Calculated properties

With r²SCAN+U, we obtain for Cl<sub>3</sub>La<sub>3</sub>O<sub>6</sub>Pu (P2<sub>1</sub>) a convex hull distance ΔE<sub>hull</sub> of 81 meV per atom and a mass density of 6.46 g/cm^3.

With r²SCAN+rVV10, we obtain for Cs<sub>2</sub>MnS<sub>4</sub>Sn (Fddd) an energy offset ΔE to the next same-spin valence band of 0.00 eV.

Calculations on BaS<sub>8</sub>V<sub>6</sub> (R-3) with r²SCAN yield a D(E<sub>F</sub>) of 0.55 per eV per atom.

Calculations on AuH<sub>4</sub>Rb<sub>5</sub> (C2/m) with r²SCAN+rVV10 yield an energy separation between the two highest valence bands of 0.07 eV.

Calculations on the 99Ru Mössbauer spectrum of CeRu3B2 (P6/mmm) with r²SCAN yield a δ(Ru) relative to metallic Ru of -0.16 mm/s, an eQV_zz(Ru) of 0.57 mm/s, a ruthenium electric field gradient (V<sub>zz</sub>) of 7.34 ×10²¹ V/m² and an asymmetry parameter η of the Ru EFG tensor of 0.99.

With r²SCAN, we obtain for ordered GaAs<sub>0.75</sub>P<sub>0.25</sub> (P-43m) a gallium electric field gradient (V<sub>zz</sub>) of -0.41 ×10²¹ V/m², an asymmetry parameter η of the Ga EFG tensor of 0.00, a magnitude of C<sub>Q</sub>(Ga) of 1.70 MHz, a highest-frequency Ga NQR line of 0.849 MHz, an arsenic electric field gradient (V<sub>zz</sub>) of -1.20 ×10²¹ V/m² and an asymmetry parameter η of the As EFG tensor of 0.00.

Calculations on Fe3Al (P2/m) with r²SCAN yield an avg. Bader vol. (Fe) of 13.2 Å^3 and an avg. Bader vol. (Al) of 9.3 Å^3.

Calculations on AcB<sub>2</sub>CeO<sub>6</sub> (C2/c) with r²SCAN+U yield a convex hull distance ΔE<sub>hull</sub> of 21 meV per atom and a mass density of 6.01 g/cm^3.

Calculations on CaPd2As2 (P4/nmm) with r²SCAN yield a Drude plasma frequency of 4.19 eV, an RMS Fermi velocity of 5.81 ×10⁵ m/s, a ρλ of 17.5 ×10⁻¹⁶ Ω m², a lowest plasma frequency ω<sub>p</sub> of 3.52 eV, a maximum plasma frequency of 4.49 eV and a ρ<sub>0λ</sub> along the best axis of 14.8 ×10⁻¹⁶ Ω m².

With r²SCAN+U, we obtain for BaLaO<sub>6</sub>Ti<sub>2</sub> (P4/mmm) a mean Bader effective charge Q<sub>B</sub> of Ba of 1.56 e, a mean Bader effective charge Q<sub>B</sub> of La of 2.16 e, a mean Bader effective charge Q<sub>B</sub> of Ti of 2.22 e and a mean Bader effective charge Q<sub>B</sub> of O of -1.36 e.

With r²SCAN, we obtain for ZrRhAu2 (P4/nmm) a L* of 77, a colour parameter a* of -5, a CIE b* of -1 and a C* value in CIELAB color space of 5.

With r²SCAN, we obtain for CMnPdY<sub>2</sub> (P4/mmm) a L* of 71, a colour parameter a* of 6, a CIE b* of 3 and a C* value in CIELAB color space of 7.

With r²SCAN, we obtain for filled skutterudite Co<sub>4</sub>InSb<sub>12</sub> a density of states at the Fermi level with spin-orbit coupling of 0.40 per eV per atom.

Calculations on stannite-type CZTS with r²SCAN yield a copper electric field gradient (V<sub>zz</sub>) of -1.18 ×10²¹ V/m², an asymmetry parameter η of the Cu EFG tensor of 0.00, a magnitude of C<sub>Q</sub>(Cu) of 6.25 MHz, a highest-frequency Cu NQR line of 3.13 MHz, a zinc electric field gradient (V<sub>zz</sub>) of 0.33 ×10²¹ V/m² and an asymmetry parameter η of the Zn EFG tensor of 0.00.

Calculations on BSc<sub>3</sub>Sn (Pm-3m) with r²SCAN yield a scandium electric field gradient (V<sub>zz</sub>) of -11.6 ×10²¹ V/m², an asymmetry parameter η of the Sc EFG tensor of 0.00, a magnitude of C<sub>Q</sub>(Sc) of 61.8 MHz, a highest-frequency Sc NQR line of 13.3 MHz, a tin electric field gradient (V<sub>zz</sub>) of 0.00 ×10²¹ V/m² and a boron electric field gradient (V<sub>zz</sub>) of 0.00 ×10²¹ V/m².

Calculations on As<sub>2</sub>Pd<sub>3</sub>Y (C2/m) with r²SCAN yield a Drude plasma frequency of 2.51 eV, an RMS Fermi velocity of 3.15 ×10⁵ m/s, a ρλ of 26.7 ×10⁻¹⁶ Ω m², a lowest plasma frequency ω<sub>p</sub> of 1.94 eV, a maximum plasma frequency of 3.09 eV and a ρ<sub>0λ</sub> along the best axis of 19.8 ×10⁻¹⁶ Ω m².

Calculations on AuPuI6 (P-1) with HSE06 yield a computed energy gap of 1.13 eV.

With r²SCAN, we obtain for Ba3LaRh2O9 (P-3m1) a Drude plasma frequency of 1.20 eV, an RMS Fermi velocity of 1.55 ×10⁵ m/s, a ρλ of 58.4 ×10⁻¹⁶ Ω m², a lowest plasma frequency ω<sub>p</sub> of 0.96 eV, a maximum plasma frequency of 1.30 eV and a ρ<sub>0λ</sub> along the best axis of 53.4 ×10⁻¹⁶ Ω m².

With r²SCAN, we obtain for Mn<sub>3</sub>Nb<sub>2</sub>Ru (P6<sub>3</sub>/mmc) a maximum sphere-projected spin moment of 3.00 Bohr magnetons and an energy of the lowest competing magnetic order relative to the lowest altermagnetic order of -49 meV per magnetic atom.

Calculations on CGaTa<sub>2</sub> (R-3m) with r²SCAN yield a ΔH<sub>f</sub> of -0.47 eV/atom.

Calculations on CaAgGa2 (Cmcm) with r²SCAN yield a Ca 3d PDOS at E<sub>F</sub> (states/eV/Ca atom) of 0.27, an Ag 4d PDOS at E<sub>F</sub> (states/eV/Ag atom) of 0.048, a Ga 4s PDOS at E<sub>F</sub> (states/eV/Ga atom) of 0.041 and a Ga 4p PDOS at E<sub>F</sub> (states/eV/Ga atom) of 0.31.

With r²SCAN, we obtain for gadolinium pyrogermanate (P1) an effective mass of electrons of 0.67 mₑ.

Calculations on AsCs<sub>3</sub>O<sub>3</sub> (P2<sub>1</sub>3) with r²SCAN+rVV10 shifted to the HSE06 gap yield an optical absorption edge at 10 μm⁻¹ (direct transitions only) of 4.53 eV, a direct contribution to the absorption coefficient at 589 nm of 0.00 per μm and an ideal solar cell efficiency for a 0.5 μm thick absorber with direct absorption only of 0.0 %.

With r²SCAN+U, we obtain for Ni<sub>2</sub>O<sub>6</sub>Sr<sub>3</sub> (R-3c) a depth of the opposite-spin VBM below the overall VBM of 0.06 eV and an opposite-spin conduction band edge above the CBM of 0.07 eV.

With HSE06, we obtain for ordered MgTe<sub>0.75</sub>Se<sub>0.25</sub> (P-4m2) a computed energy gap of 3.06 eV.

Calculations on Ba<sub>5</sub>PRh (P2<sub>1</sub>/m) with r²SCAN+rVV10 yield a nearest-neighbour bond length d(Ba–Rh) of 2.94 Å and a nearest-neighbour bond length d(Ba–P) of 3.12 Å.

With r²SCAN shifted to the HSE06 gap + spin-orbit coupling, we obtain for BiCdCl<sub>6</sub>In (P-31c) a long-wavelength refractive index of 2.04, a high-frequency dielectric constant of 4.17, a refractive index at a wavelength of 589 nm of 2.19, a Δn (long-wavelength limit) of 0.009, a refractive-index anisotropy at 589 nm of 0.003 and an optical absorption edge at 1 μm⁻¹ (direct transitions only) of 2.56 eV.

With r²SCAN+U, we obtain for CoCsF<sub>6</sub> (C2/m) a magnitude of C<sub>Q</sub>(Co) of 190 MHz and a highest-frequency Co NQR line of 40.8 MHz.

With r²SCAN+U, we obtain for Br<sub>2</sub>NaO<sub>2</sub>U (Amm2) a nearest-neighbour bond length d(U–O) of 2.07 Å, a nearest-neighbour bond length d(U–Br) of 2.84 Å and a nearest-neighbour bond length d(Na–Br) of 2.93 Å.

Calculations on C<sub>10</sub>H<sub>11</sub>NO<sub>2</sub> (P-1) with HSE06 yield a computed smallest direct band-gap energy E<sub>g</sub>,dir of 3.46 eV and a computed band gap with SOC of 3.46 eV.

With HSE06, we obtain for ordered LiBa<sub>0.5</sub>Ca<sub>0.5</sub>P (P-3m1) a computed smallest direct band-gap energy E<sub>g</sub>,dir of 1.72 eV and a computed band gap with SOC of 1.37 eV.

With r²SCAN, we obtain for BiSc<sub>6</sub>Se<sub>3</sub> (P2<sub>1</sub>/m) a nearest-neighbour bond length d(Sc–Se) of 2.59 Å and a nearest-neighbour bond length d(Bi–Sc) of 2.96 Å.